DFT results

According to DFT-PBEsol, an atomically thin sheet of WSeTe (+2.4% biaxial strain in its plane) has a calculated direct band gap of 1.223 eV.
According to DFT-PBEsol, Au2Si in P6_3/mmc, no. 194 has a density of states N(E) averaged over approximately E_F ± 0.2 eV of 0.272 states/eV per atom.
At the DFT-PBE level, Ca5Ni14B10 in Fmmm, no. 69 shows a volume per atom of 11.2 Å^3/atom.
According to DFT-r2SCAN, Zr2CSn MAX phase (-1.5% biaxial strain in the (0001) plane) has a unit-cell edge length a of 3.329 Å, a unit-cell edge length c of 14.81 Å, a calculated density of 7.320 g/cm^3, a mean nearest-neighbour distance of 2.502 Å, a minimum first-shell coordination distance d_min of C of 2.302 Å and a longest C–X distance (X = first-shell neighbor) of 2.302 Å. As measured, unstrained Zr2CSn (211 MAX phase, P63/mmc) has a = 3.358, c = 14.57 Å and a density of 7.16 g/cm³ (theoretical density from lattice parameters).